r²SCAN+rVV10 run on Sn2Te5 in R-3m finished: formation energy from the elements = -0.13 eV/atom
r2SCAN run on BiAuO2 in P21/m finished: formation energy from the elements = -0.82 eV/atom
PBEsol run on CsLaIr4Ge2Si2 in P4/mmm finished: formation energy from the elements = -0.67 eV/atom
r2SCAN run on CrPt2 in I4/mmm finished: formation energy from the elements = -0.41 eV/atom